Simulation summary

[DFT-r2SCAN] (20-1)-oriented GaIn6GdSe20 surface [P2_1]: surface energy = 0.0 J/m²
[r2SCAN+rVV10] Tl6Cd2Br3Cl7 [Cm], (100) surface: surface energy = 0.3 J/m²
[DFT-r2SCAN] Sc5O4N2 [Cmcm], (001) surface: surface energy = 1.1 J/m²
[DFT-r2SCAN] (210)-oriented Fe8TaSc3 surface [P-4m2]: surface energy = 2.4 J/m²
[r2SCAN+rVV10] (0001)-oriented Ba5As3 surface [P6_3/mcm]: surface energy = 0.6 J/m²
[r2SCAN+rVV10] (1-20)-oriented Tl4SiCS6 surface [P-1]: surface energy = 0.2 J/m²
[DFT-r2SCAN] (001)-oriented Au4Li2Cs surface [P4/mmm]: surface energy = 0.2 J/m²
[DFT-r2SCAN] Tm3AlO6 [P21/c], (100) surface: surface energy = 1.6 J/m²
[DFT-r2SCAN] Mn4Sn3 [Pnma], (100) surface: surface energy = 1.0 J/m²
[r2SCAN+rVV10] (201)-oriented GaCuTeSe surface [I2_12_12_1]: surface energy = 0.6 J/m²
[DFT-PBEsol] (11-20)-oriented AlBe3CuO5 surface [R3m]: surface energy = 1.5 J/m²
[DFT-r2SCAN] (01-16)-oriented In2PtPd surface [P-3m1]: surface energy = 0.9 J/m²